formula & system & theory & remark & Bader charge of C (ground state) [e] & Bader charge of C (with the core hole, counting its charge) [e] & adsorbate's gain of Bader electrons with the core hole (which overstates the charge transfer) \\
\hline
α-cristobalite SiO$_{2}$(101) surface with 4.9 single silanol groups per nm² & C atom (in C6H17HfN2O; bonded to 3 H and N; 3.1 Å above the adsorbate-free surface's top heavy atom) of the adsorbed product of the step O-Hf(NEtMe)3* + H2O → O-Hf(NEtMe)2(OH)* + HNEtMe (earlier: Hf(NEtMe)4 binds at O-H and loses NEtMe as HNEtMe), coverage 0.61 per nm² & r2SCAN on r2SCAN+rVV10 geometries & the product may have lower forms & 0.35 & -0.77 & 0.08 \\